Computed values

vacant O site near the interface of SiO2 on the (001) surface of Si0.75Ge0.25 strained to Si, 0.7 Å from interface 2 in a-SiO2, coordinated by 2 Si / HISS (remark: one site in one model; one charge is only metastable; the same calculation in HSE06 missed its lab check) / transition level above valence band of Si0.75Ge0.25 (+2/+1) -0.19 eV / transition level above valence band of Si0.75Ge0.25 (+2/0) -0.85 eV / transition level above valence band of Si0.75Ge0.25 (+1/0) -1.51 eV